When Sc3Rh4Al (space group P4/mmm) is calculated with DFT (r2SCAN), the total magnetic moment per atom is 0.00 μB/atom.
We ran DFT (r2SCAN) on intermetallic MnNi4Al3 (space group R-3m) (remark: the magnetic order is undecided) and found that its total magnetic moment per atom is 0.00 μB/atom.
We ran DFT (r2SCAN) on NdBiO2Br2 (space group P4/nmm) (remark: 4f moments left out) and found that its total magnetic moment per atom is 0.00 μB/atom.
We ran DFT (r2SCAN) on Y3ZnS2 (yttrium zinc sulfide) (space group Immm) and found that its total magnetic moment per atom is 0.00 μB/atom.
We ran r2SCAN+rVV10 on Mg3ZnO4 (magnesium zinc oxide) (space group Cm) and found that its total magnetic moment per atom is 0.00 μB/atom.
When CsScW2O8 (space group P-3m1) is calculated with r2SCAN+rVV10, the total magnetic moment per atom is 0.00 μB/atom.
When Cu2ZnIn2S5 (copper zinc indium sulfide) (space group C222) is calculated with HSE06+D3, the total magnetic moment per atom is 0.00 μB/atom.
We ran DFT (r2SCAN) on Ga7Te10 (space group R32) and found that its total magnetic moment per atom is 0.00 μB/atom.
We ran DFT (r2SCAN) on intermetallic LaNi5In (space group P63/mmc) (remark: the magnetic order is undecided) and found that its total magnetic moment per atom is 0.20 μB/atom.
We ran hybrid DFT (HSE06) on RbCu2TaS4 (rubidium copper tantalum sulfide) (space group Ama2) and found that its total magnetic moment per atom is 0.00 μB/atom.
When Y4O (yttrium oxide) (space group C2/c) is calculated with DFT (r2SCAN), the total magnetic moment per atom is 0.00 μB/atom.
We ran DFT (r2SCAN) on NaAlP2S6 (space group Fdd2) and found that its total magnetic moment per atom is 0.00 μB/atom.
We ran DFT (r2SCAN) on double perovskite Ba2CaIrO6 and found that its total magnetic moment per atom is 0.00 μB/atom.
We ran r2SCAN+U on TiVO4 (space group P2/c) and found that its total magnetic moment per atom is 0.17 μB/atom.
When Sr4Ga2O7 (strontium gallium oxide) (space group P21/c) is calculated with DFT (r2SCAN), the total magnetic moment per atom is 0.00 μB/atom.
When gamma-Ge3N4 (space group Fd-3m) is calculated with r2SCAN+rVV10, the total magnetic moment per atom is 0.00 μB/atom.
When BiScO4 (bismuth scandium oxide) (space group P2/c) is calculated with DFT (r2SCAN), the total magnetic moment per atom is 0.00 μB/atom.
When Li4Ni3Ti3Sb2O16 (space group Cm) is calculated with r2SCAN+U, the total magnetic moment per atom is 0.00 μB/atom.
We ran DFT (LDA) on Hf2SnN MAX phase and found that its total magnetic moment per atom is 0.00 μB/atom.
When intermetallic Sr2IrCu (space group R3m) is calculated with optB86b-vdW, the total magnetic moment per atom is 0.00 μB/atom.
When intermetallic Zr5AgPb3 (space group P63/mcm) is calculated with DFT (r2SCAN) (remark: the magnetic order is undecided), the total magnetic moment per atom is 0.03 μB/atom.
We ran DFT (r2SCAN) on Ag4GeTe4 (space group P21/c) and found that its total magnetic moment per atom is 0.00 μB/atom.
We ran DFT (r2SCAN) on intermetallic Sr6RhPt (space group P-31c) and found that its total magnetic moment per atom is 0.00 μB/atom.
We ran DFT (r2SCAN) on SrZnAsF (space group P4/nmm) and found that its total magnetic moment per atom is 0.00 μB/atom.